## gas-phase ion-pair dissociation e⁻ + SiHFBr2 → SiHFBr⁺ + Br⁻ + e⁻
B2GP-PLYP-D3(BJ)//ωB97X-D3(BJ) results
remark: not checked against measurements
minimum energy thermochemically required for the reaction at 0 K: 8.65 eV

## beta-trisilicon tetranitride (P6_3/m, hexagonal), C_N–C_Si center, charge 0, spin 1/2, on the N site with 3 Si at a mean 1.73 Å, about Cs symmetry, nucleus: N with 3 Si at 1.73 to 1.74 Å, 2.93 Å from the atom with the most spin, mean of 2 alike
DD-PBE0 on HSE06 geometries results
¹⁴N isotropic hyperfine coupling constant: 1.78 MHz
dipolar hyperfine coupling T of ¹⁴N (A∥ = A_iso + 2T): 0.73 MHz
CQ(¹⁴N): -2.32 MHz
integrated spin magnetization in the atom's Voronoi volume: 0.011 electrons

## calcium–rubidium neutral-atom pair in isolation, lowest electronic state found, classical scattering by the repulsive part of the potential, Ca striking Rb at rest, by laboratory energy
scalar-relativistic r2SCAN results
remark: not checked against measurements
nuclear stopping cross-section εn at an incident energy of 147 eV: 287 eV Å²
nuclear stopping cross-section εn at an incident energy of 441 eV: 492 eV Å²
nuclear stopping cross-section εn at an incident energy of 1469 eV: 791 eV Å²
nuclear stopping cross-section εn at an incident energy of 4407 eV: 1140 eV Å²

## reaction SiCl* + H* → HCl* + Si* on Si-terminated MnP-type RhSi(011) (axes b < a < c)
RPBE//rev-vdW-DF2 results
remark: not checked against measurements
reaction energy E_rxn, non-interacting separate adsorbates: 1.05 eV

## rhombohedral lanthanum aluminium oxide, Ti_i
r2SCAN with HSE06 band edges results
remark: a lower state may be missing; less sure for a partly filled d or f shell; r2SCAN misplaces the host's 4f levels; the host's gap may be too narrow
(+2/+1) double donor level above the valence band: 3.64 eV
(+2/+1) double donor level below the conduction band: 1.68 eV
(+1/0) donor level above the valence band: 4.77 eV
(+1/0) donor level below the conduction band: 0.55 eV

## amorphous InGaZnO4 of low density (5.24 g/cm³), O atom (bonded to 1 In, 1 Ga and 1 Zn; 3.19 Å from the defect) at an O vacancy (charge +2; the missing O was bonded to 1 In and 2 Ga; nearest metals Ga at 1.9 Å, Ga at 2.2 Å, In at 2.7 Å, Ga at 3.2 Å and Zn at 3.5 Å)
r²SCAN results
remark: such values missed their lab check; a learned potential made the glass
C_Q(¹⁷O): 3.94 MHz
electric field gradient asymmetry parameter: 0.64

## gas-phase ion-pair dissociation e⁻ + WCl5(OH) → WCl4(OH)⁺ + Cl⁻ + e⁻
r2SCAN-D4//ωB97X-D3(BJ) results
remark: not checked against measurements
minimum energy thermochemically required for the reaction at 0 K: 6.98 eV

## reaction TiF(OH)2(g) + e⁻ → TiF(OH)⁻(g) + OH(g)
B2GP-PLYP-D3(BJ)//ωB97X-D3(BJ) results
remark: not checked against measurements; spin-contaminated
minimum energy thermochemically required for the reaction at 0 K: 4.51 eV

## nickel disilicide(221) surface, fluorite structure, unreconstructed, terrace ending in a whole Si-Ni-Si layer, vicinal to (111), second lowest-energy edge termination in PBEsol at midway chemical potentials, whose least coordinated atom is Ni with 4 neighbours, with 1 fewer Si atom per period than the crystal and its terraces would have
RPBE on rescaled PBEsol geometries results
remark: not checked against measurements
γ_surf (chemical potentials midway between the pure elements' limits): 1.1 J/m2

## NO on the fully Si–OH terminated 4H-SiC(0001) surface, coverage 1.02 per nm², intact
RPBE-D3//r2SCAN+rVV10 results
remark: not checked against measurements; an idealized termination
Ead (negative values indicate attraction to the surface): -0.13 eV

## SiO2 on polar 4H-SiC surfaces, added C atom (bonded to 2 C at 1.38 to 1.45 Å and 1 Si at 1.86 Å; 2.4 Å into the 4H-SiC from the interface at the C face (000-1) of 4H-SiC) at interstitial C (charge 0; 2.4 Å into the 4H-SiC from the interface at the C face (000-1) of 4H-SiC) in a stack
HSE results
remark: one small model of the interface
ground-state intrinsic atomic orbital charge q_IAO of C: -0.29 e

## zinc-blende Si0.5Ge0.5, W_i, an ordered alloy, in its lowest form at each charge
HSE results
remark: not checked against measurements
Ω_rel at q = 0: 4.3 Å3
dE_f/dε for biaxial strain in the (001) plane, tension positive, q = 0: -30 meV/%
∂E_form/∂ε for [110] uniaxial loading with free lateral relaxation, tensile strain positive, charge 0: -14 meV/%

## free-standing HfO2 slab (parent phase: tetragonal P42/nmc, orientation: (101), cation layers: 3), indexed on a 3.6 × 3.6 × 5.2 Å cell, with 4 × (O replaced by 2 F) on each face per 45 Å² cell
LDA on r2SCAN+rVV10 geometries results
remark: not checked against measurements
parent-crystal ΔE vs. bulk monoclinic (P21/c): 114.6 meV per cation

## the gas-phase dissociation Ru(CO)3(tBu-dad) → Ru(CO)2(tBu-dad) + CO, tBu-dad: 1,4-di-tert-butyl-1,4-diazabutadiene
ωB97M-V//ωB97X-D3(BJ) results
remark: not checked against measurements; far from the other functionals; a ground state's spin is unsure
BDE at 0 K: 1.21 eV

## Sn3Sr5 (I4/mcm, tetragonal), r2SCAN structure
GGA-PBEsol results
remark: the structure isn't fully relaxed
(ρ₀λ)_a, constant mean free path: 126 ×10⁻¹⁶ Ω m²
ρλ along the c axis at constant λ: 229 ×10⁻¹⁶ Ω m²
resistivity times electron mean free path (same λ for all states, from the directional mean of the conductivity): 149 ×10⁻¹⁶ Ω m²

## bare cubic TaN(100), distorted, methoxo(methyl)bis(methylcyclopentadienyl)hafnium adsorbed, 1.54 nm² cell
transition-state theory on rev-vdW-DF2//r2SCAN+rVV10 results
remark: not checked against measurements; a structure isn't fully relaxed; its electronic state is in doubt; the ideal slab's distortion is peculiar to this cell
Arrhenius activation energy for molecular desorption (250 °C): 1.71 eV
decadic logarithm of the molecular desorption rate constant in s⁻¹ at 150 °C: 1.1
decadic logarithm of the molecular desorption rate constant in s⁻¹ at 250 °C: 5.0
decadic logarithm of the molecular desorption rate constant in s⁻¹ at 350 °C: 7.6
decadic logarithm of the molecular desorption rate constant in s⁻¹ at 450 °C: 9.5

## the reaction MoOF3* → MoF3* + O* on Mo(321)
optB88-vdW//rev-vdW-DF2 results
remark: the same calculation in rev-vdW-DF2 missed its lab check
activation energy from the adsorbed reactant: 0.62 eV

## W substituting for Al at the Σ5 (210)[001] symmetric tilt grain boundary in L12 Al3Sc, substituting for Al 1.3 Å from the boundary plane, one solute atom per 1.12 nm²
r²SCAN results
remark: not checked against measurements
impurity segregation energy with respect to a substitutional lattice site in bulk Al3Sc (negative if bound): 0.29 eV

## wurtzite beryllium monoxide, In_Be, charge -1, no free-carrier scattering, 1e20 defects/cm³, averaged over directions
PBEsol (partly with r2SCAN force constants) + T-matrix and Boltzmann transport results
remark: the same calculation in r2SCAN missed its lab check on dopants that give free carriers; from a small supercell, whose images affect the defect strongly
κ_lat at 300 K with the defects modeled as pure mass disorder: 185 W/(m·K)

## B2Co3Zr (R-3m, rhombohedral), r2SCAN structure
HSE results
Sharvin conductance per unit area through the (0001) plane: 0.634 ×10¹⁵ S/m²
Sharvin conductance per unit area through the (10-10) plane: 0.285 ×10¹⁵ S/m²
Sharvin conductance per unit area through the (11-20) plane: 0.284 ×10¹⁵ S/m²
Sharvin conductance per unit area through the (10-11) plane: 0.471 ×10¹⁵ S/m²

## a-MoO3 surface (4.1 OH nm⁻²) representing the native oxide of molybdenum, full inhibitor layer of trimethoxy(propyl)silane (bound by Si(nPr)(OMe)3 → SiC5H13O2* + CH3O*), 1.46 nm² cell, 1.4 molecules per nm²
r2SCAN+rVV10 results
remark: not fully relaxed; one patch of a glass that a learned potential made; the reference surface relaxed to a lower form
average Si-O bond length to the surface: 1.67 angstrom
mean Bader charge of the largest adsorbed fragment of a molecule: 0.89 e
change in the cell's dipole moment from the uninhibited surface (positive if its positive end points outward): 1.02 e Å

## Zn0.67Mg0.33O (wurtzite, [V_O] = 2.08% of O sites, uncompensated), stress-free, one quasi-random Zn32Mg16O47 cell, single domain
r²SCAN results
remark: not checked against measurements
piezoelectric tensor element e33: 1.34 C/m2
piezoelectric tensor element e31: -0.60 C/m2
piezoelectric tensor element e15: -0.42 C/m2
e31,f: -1.29 C/m2

## chd adsorbed on N/Ti-terminated TiN(100), chd: 1,3-cyclohexadiene
rev-vdW-DF2 results
remark: this method missed its lab check
adsorption energy, with more negative values meaning stronger binding: -0.79 eV
E_form using CH4 gas and H2 gas as references: 5.76 eV

## the gas-phase reaction AlH2(SMe) → AlH + MeSH
transition-state theory on CCSD(T)//PBE0-D3(BJ) results
remark: not checked against measurements
log10(k∞/s⁻¹) at 200 °C: -15.4
log10(k∞/s⁻¹) at 300 °C: -10.3
log10(k∞/s⁻¹) at 400 °C: -6.8